OH/NH-terminated β-Si₃N₄(0001) with 6.0 OH nm⁻² and 6.0 NH nm⁻², Mg atom (bonded to 10 C, and to O of the surface) of intact adsorbed MgCp2, θ = 0.67 nm⁻² / r²SCAN ΔSCF on r²SCAN+rVV10 geometries (remark: its lab check passed, but had no case like this; the surface is metastable, as it has a lower form; its calibration, in a metal, may not carry over) / Mg 2p3/2 core ionization energy (relative to the vacuum level of the surface with no adsorbate, calibrated using one experimental peak): 56.41 eV